compound	symmetry	system	method	remark	result
the gas-phase dissociative ionization e⁻ + Ti(NH2)2 → Ti(NH2)⁺ + NH2 + 2 e⁻	-	-	ωB97M-V//ωB97X-D3(BJ)	not checked against measurements	0 K thermochemical limit for the reaction 10.19 eV
SiOCH, modeled as methylated amorphous SiO<sub>2</sub> with 2.8 Si-CH<sub>3</sub> and 1.4 OH per nm²	-	benzotriazole adsorbed, 1.45 nm² periodic slab model	transition-state theory on HSE06-D3(BJ)//r2SCAN+rVV10	not checked against measurements; one patch of a glass that a learned potential made; the slab may have a lower form	Arrhenius E<sub>des</sub> for intact molecular desorption at 250 °C 0.92 eV; log10 of the rate coefficient for molecular desorption in s⁻¹ at 150 °C 6.7; log10 of the rate coefficient for molecular desorption in s⁻¹ at 250 °C 8.8; log10 of the rate coefficient for molecular desorption in s⁻¹ at 350 °C 10.2; log10 of the rate coefficient for molecular desorption in s⁻¹ at 450 °C 11.2
pristine Mo(110)	-	reaction [C4H9S]* + HfCl4 → Cl* + [C4H9S]HfCl3* at a full inhibitor layer of butanethiol (bound by BuSH → C4H9S* + ½ H2; 5.9 per nm²), less one molecule per cell,, at a gas pressure of 10 Pa, in a 1.54 nm² simulation cell	transition-state theory on rev-vdW-DF2//r2SCAN+rVV10	not checked against measurements; from a constrained structure, not a true saddle; the separated products may be too high; the top may be a constrained point on the way into the layer; with estimated vibrations	log10 of net reaction events per site per second at 150 °C, disregarding competing reactions -18.8; log10 of net reaction events per site per second at 250 °C, disregarding competing reactions -15.2; log10 of net reaction events per site per second at 350 °C, disregarding competing reactions -12.7
reaction Ni(cyclo[C(CHCH3)CHCHCHCH])* → Ni* + cyclo[C(CHCH3)CHCHCHCH]* on Ni-terminated δ-Ni2Si(100) (axes b < a < c)	-	-	optB88-vdW//rev-vdW-DF2	this method puts whole depositions too far uphill	reaction energy with each species adsorbed separately 0.52 eV
amorphous indium-gallium oxide (1:1 In:Ga)	-	O atom (neighbours Ga at 1.86 Å (which has 4 O), Ga at 1.90 Å (4 O), Ga at 1.92 Å (4 O); 2.61 Å from the defect) at an O vacancy (charge 0; the missing O was bonded to 2 In and 1 Ga; nearest metals In at 1.6 Å, In at 1.8 Å, Ga at 2.2 Å, Ga at 3.6 Å and Ga at 3.7 Å), 1 eV smearing, energy calibration from the experimental ZnO peak position	LAK with a full core hole on r2SCAN geometries	not checked against measurements; a learned potential made the glass	σ<sub>abs</sub> at the only O K-edge peak 1.43 Mb
bixbyite indium sesquioxide	Ia-3, cubic	N at the O position	DD-RSH-CAM	this method missed its lab check on levels	ZPL energy for hole capture by the -1 charge state 2.90 eV; d<sub>FC</sub> (hole capture, initial charge state -1) 1.02 eV; mean phonon energy of the q → q + 1 hole-capture transition with q = -1 49 meV; lower bound on the HR factor for hole capture at charge -1 20.6; classical NMP hole-capture barrier (initial charge state -1) 0.87 eV; peak photon energy emitted if hole capture by the -1 charge state is radiative 1.89 eV
CH<sub>3</sub>CH<sub>2</sub>OH* on CO-precovered Rh(111), 9.9 CO nm⁻²	-	periodic surface cell of 1.01 square nanometres	RPBE//rev-vdW-DF2	the same calculation in rev-vdW-DF2 missed its lab check on clean surfaces	adsorption energy ΔE<sub>ads</sub> (exothermic negative) 0.54 eV; change in adsorption energy relative to the clean surface (positive = weaker binding) 0.49 eV
SiOCN (amorphous, 11 at% H, model formula Si<sub>40</sub>O<sub>40</sub>N<sub>18</sub>C<sub>10</sub>H<sub>14</sub>)	-	reaction Si-N + HF → Si-F + H-N of one molecule with one Si-N bond, lowest identified by screening such bonds	r2SCAN on r2SCAN+rVV10 geometries	barely checked against measurements; the glass is a bond-switching model; probably about 0.2 eV too low, to judge by coupled cluster on molecules; the molecule may have easier ways to react	saddle-point energy (isolated molecule + pristine glass taken as zero) 0.01 eV
monoclinic HfO2(010) between Pt(111) electrodes	-	O atom (bonded to 4 Hf at 2.13 to 2.31 Å; 4.2 Å into the monoclinic HfO2(010) from the electrode's outer plane) in a stack	r2SCAN ΔSCF	atoms' shifts narrowly missed their lab check; one small model of the interface; the oxide's binding energies are probably too high	XPS binding energy of O 1s with respect to the Fermi level, calibrated to a single experimental line 530.18 eV
Cu (copper)	Fm-3m, cubic	pair of substitutional Mg and S atoms on the Cu sublattice, 108-site cell, d<sub>pair</sub> = 4.40 Å, site-to-site distance 4.37 Å, 2 host neighbors in common	RPBE on rescaled r2SCAN geometries	the same calculation in r2SCAN missed its lab check on indium's pairs in Cu and Ag	E<sub>b</sub> (positive if bound) 0.015 eV
the Σ57 (774)[1-10] symmetric tilt grain boundary in bcc W	-	-	r²SCAN	-	nearest-neighbor W-W distance (shortest) 2.46 Å
gaseous GeCl3(NMe2)	-	name: trichloro(dimethylamino)germane	binary-encounter-Bethe (BEB) theory on Hartree-Fock orbitals with an ωB97M-V threshold	not checked against measurements	total electron-impact ionization cross section at 10 eV 0.113 Å²; total electron-impact ionization cross section at 12 eV 0.399 Å²; total electron-impact ionization cross section at 15 eV 1.83 Å²; total electron-impact ionization cross section at 20 eV 6.14 Å²; total electron-impact ionization cross section at 30 eV 12.4 Å²; total electron-impact ionization cross section at 50 eV 17.8 Å²
atomic H adsorbed on amorphous Ta2O5 with 4.7 OH per nm²	-	coverage 0.79 per nm²	r2SCAN+rVV10	one small patch, and a learned potential made the glass; the surface is metastable, as it has a lower form	min. d(H–O), adsorbate H to surface O 0.97 Å
a-In–Ga–Zn–O with cation ratio In:Ga:Zn = 3:1:2	-	O atom (bonded to 3 In; 2.73 Å from the defect) at an O vacancy holding one H (charge -1; as H on metal; the missing O was bonded to 2 In, 1 Ga and 1 Zn; nearest metals Ga at 1.9 Å, Zn at 1.9 Å, In at 2.1 Å, In at 2.3 Å and In at 3.7 Å)	LAK on r2SCAN geometries	such values missed their lab check; a learned potential made the glass; metals trap two of the electrons, and in HSE06 such forms are almost never as stable as charge +1	oxygen-17 quadrupolar coupling C_Q 4.54 MHz
amorphous indium-zinc oxide (2:1 In:Zn)	-	O atom (of a hydroxyl; neighbours Zn at 1.96 Å (which has 4 O), In at 2.30 Å (5 O), In at 2.49 Å (7 O); H at 0.984 Å; 0.98 Å from the defect) at interstitial H (charge -1; as a hydroxyl; nearest metals In at 2.3 Å, Zn at 2.3 Å, In at 2.4 Å, In at 2.5 Å and In at 2.9 Å)	r2SCAN ΔSCF	a learned potential made the glass; it may ionize in a larger cell; metals trap two of the electrons, and in HSE06 such forms are almost never as stable as charge +1; includes a lasting rearrangement of the glass; without the cell's charged background, about 0.2 eV higher per unit of positive charge	ΔE<sub>B</sub>(O 1s) with respect to the pristine-film O average 1.10 eV
a-In–Ga–Zn–O with cation ratio In:Ga:Zn = 4:1:1	-	O atom (bonded to 1 In, 1 Ga and 2 Zn; 3.67 Å from the defect) at interstitial H (charge -1; as a hydroxyl; nearest metals In at 2.6 Å, In at 2.6 Å, Zn at 2.7 Å, In at 2.8 Å and In at 2.8 Å)	LAK on r2SCAN geometries	such values missed their lab check; a learned potential made the glass; metals trap two of the electrons, and in HSE06 such forms are almost never as stable as charge +1	oxygen-17 quadrupolar coupling C_Q -2.74 MHz
0.25 ML O(hcp)/Ru(0001) in the (2×2) phase	-	reaction aniline → C6H6N* + H* (by C-H scission, on the surface's metal atoms), 1.01 nm² periodic slab model	rev-vdW-DF2//r2SCAN+rVV10	not checked against measurements	ΔE<sub>rxn</sub> (separated reactants → adsorbed products, surface annealed) -1.02 eV
a-In–Ga–Zn–O with cation ratio In:Ga:Zn = 2:1:2	-	O atom (neighbours Ga at 1.91 Å (which has 4 O), Zn at 2.00 Å (4 O), Zn at 2.08 Å (4 O), In at 2.31 Å (5 O); 2.37 Å from the defect) at interstitial H (charge 0; as H on metal; nearest metals Zn at 1.7 Å, Zn at 2.0 Å, In at 3.1 Å, Ga at 3.1 Å and Zn at 3.3 Å)	LAK on r2SCAN geometries	a learned potential made the glass; the structure isn't a minimum in HSE06; this form is never the stable one in HSE06	s-channel spin population in the atom's projector augmented-wave sphere 0.006 electrons; p spin population ρ<sub>p</sub> inside the atom's PAW sphere 0.143 electrons
ScNiSn	Pnma, orthorhombic	r²SCAN geometry, b < a < c setting	LAK	-	average carrier speed at the Fermi level 4.86 ×10⁵ m/s
S + Rh system (two neutral atoms in free space)	-	lowest electronic state found, relative to the separated-atom limit	scalar-relativistic MP2	not checked against measurements	pair potential V(r) at r = 1.3 Å 19.22 eV; pair potential V(r) at r = 1.4 Å 9.718 eV; pair potential V(r) at r = 1.5 Å 3.653 eV; pair potential V(r) at r = 1.6 Å -0.017 eV; pair potential V(r) at r = 1.8 Å -3.564 eV; pair potential V(r) at r = 2 Å -4.176 eV
GaN (gallium(III) nitride)	-	N interstitial neighboring a H interstitial, charge +1, spin 1/2, about C1 symmetry, nucleus: N with 1 N at 1.34 Å and 2 Ga at 1.91 to 1.92 Å, part of the defect and with the most spin	r2SCAN on HSE06 geometries	in a test radical the isotropic part was over 25% off the all-electron value	¹⁴N isotropic hyperfine coupling constant 47.6 MHz; ¹⁴N anisotropic hyperfine constant b (A∥ = a + 2b) 34.4 MHz
a-In–Ga–Zn–O with cation ratio In:Ga:Zn = 1:4:1	-	Ga atom (bonded to 4 O; 3.89 Å from the defect) at an O vacancy holding one H (charge +1; as H on metal; the missing O was bonded to 3 Ga; nearest metals Ga at 1.8 Å, Ga at 2.0 Å, Ga at 2.2 Å, Ga at 3.1 Å and Zn at 3.1 Å)	r²SCAN	such values missed their lab check; a learned potential made the glass; the sign means little, as η is near 1	C_Q(⁷¹Ga) 11.3 MHz; EFG asymmetry parameter η 0.97
Y,Ta-codoped polar orthorhombic Hf<sub>0.5</sub>Zr<sub>0.5</sub>O<sub>2</sub> (Pca2₁) with 6.25% Y and 6.25% Ta on the cation sites	-	0 GPa, Hf<sub>14</sub>Zr<sub>14</sub>Y<sub>2</sub>Ta<sub>2</sub>O<sub>64</sub> quasirandom supercell, single configuration	HSE06	-	one third of the trace of the static dielectric tensor at fixed strain 23.3; static dielectric constant along the long a axis at fixed strain 20.2; strain-clamped static dielectric constant ε<sub>bb</sub> 25.5; static dielectric tensor component ε<sub>33</sub> at fixed strain, with 3 along the polar axis c 24.3
the gas-phase reaction BiBr2 → BiBr + Br	-	-	a collision-limit estimate on ωB97M(2)//PBE0-D3(BJ)	not checked against measurements; spin-orbit coupling is treated only roughly	maximum possible log10 k∞ at 200 °C, k∞ in s⁻¹ -8.1; maximum possible log10 k∞ at 300 °C, k∞ in s⁻¹ -4.0; maximum possible log10 k∞ at 400 °C, k∞ in s⁻¹ -1.2
clean RuAl(110) slab	-	surface Ru atom (bonded to 6 Al and 4 Ru, and to C of the adsorbate; 0.1 Å above the adsorbate-free surface's top heavy atom; one of 2 alike) beside intact adsorbed thiophene, surface concentration Γ = 1.00 nm⁻²	PBEsol ΔSCF on r2SCAN+rVV10 geometries	its lab check passed, but had no case like this; its calibration, in a metal, may not carry over; at best metastable, as a reacted form is lower	Fermi-referenced Ru 3d5/2 XPS binding energy calibrated to a single measured peak 278.82 eV
alpha-quartz GeO2	P3121	vacancy of O next to a vacancy of O, charge +1, spin 1/2, about C1 symmetry, nucleus: O with 2 Ge at 1.73 to 1.78 Å, 1.78 Å from the atom with the most spin, the higher in isotropic coupling's size of 2 such	HSE06	this charge is never the stable one	¹⁷O isotropic hyperfine coupling constant -71.0 MHz; anisotropic part b of the ¹⁷O hyperfine interaction (A∥ = a<sub>iso</sub> + 2b) -8.31 MHz; ¹⁷O quadrupole coupling constant -7.54 MHz; EFG asymmetry parameter η 0.58; ∫(ρ↑ − ρ↓) dV over the atom's Voronoi cell 0.051 electrons; net s-electron spin within the atom's projector augmented-wave sphere 0.008 electrons
monoclinic HfO2	P21/c	In on Hf's site next to a vacancy of O, on the O site with 3 Hf neighbours at a mean 2.08 Å, net spin 1 μB at charge +2 and 0 μB at charge +1	HISS + one-dimensional multiphonon theory with HSE06 coupling	the host also self-traps holes; from an extrapolated curve; such values missed their lab check badly, and real capture can be far faster	direct MPE hole capture cross section at 300 K (initial charge +1) 4.9e-18 cm²
HfO2/SiO2 on Si(001)	-	O atom (bonded to 2 Si at 1.62 Å with an angle of 146°; 2.5 Å into the amorphous SiO2 from the Si/SiO2 interface at the channel's upper face) in a stack	PBEsol ΔSCF on HSE06 geometries	atoms' shifts narrowly missed their lab check; one small model of the interface	O 1s core-electron binding-energy shift ΔE<sub>b</sub> against the interior average of the amorphous SiO<sub>2</sub> on the top face of the channel 0.01 eV; initial-state O 1s CLS vs. the mean line inside a-SiO<sub>2</sub> on the upper channel face -0.04 eV; total minus initial-state O 1s core-level shift, both relative to the mean line inside the amorphous SiO<sub>2</sub> on the channel's upper face 0.05 eV
AlAs (aluminium arsenide)	-	B at the As position, q = -2, n<sub>def</sub> = 1 × 10²⁰ cm⁻³, no scattering by free carriers	PBEsol (partly with r2SCAN force constants) + T-matrix and Boltzmann transport	the same calculation in r2SCAN missed its lab check on dopants that give free carriers; the defect's scattering is probably a little low	suppression of the phonon thermal conductivity at 300 K 42 %; excess thermal resistivity at 300 K 10 m K/kW
gaseous Ir(OH)3	-	name: trihydroxoiridium	ωB97M-V//ωB97X-D3(BJ)	-	Ir 5d character of the orbital vacated on vertical ionization 70 %; Ir 6s character of the orbital vacated on vertical ionization 25 %; O 2p character of the orbital vacated on vertical ionization 4 %; √⟨r²⟩ of the orbital emptied upon vertical ionization 1.3 Å
monoclinic (P21/c) HfO2 with Ce on 12.5% of the cation sites, with the dopants filling adjacent cation planes in turn, normal to the polar phase's c axis	-	stress-free, Hf28Ce4O64 cell	PBEsol	not checked against measurements	average ion-clamped dielectric constant ε<sub>∞</sub> 5.27
amorphous gallium-zinc oxide (1:2 Ga:Zn)	-	Zn atom (bonded to 4 O; 3.08 Å from the defect) at an O vacancy holding two H (charge 0; as two H on metals; the missing O was bonded to 1 Ga and 3 Zn; nearest metals Zn at 1.6 Å, Ga at 1.9 Å, Zn at 1.9 Å, Zn at 3.0 Å and Zn at 3.2 Å)	r²SCAN	such values missed their lab check; a learned potential made the glass	C_Q(⁶⁷Zn) 37.1 MHz; EFG asymmetry parameter η 0.32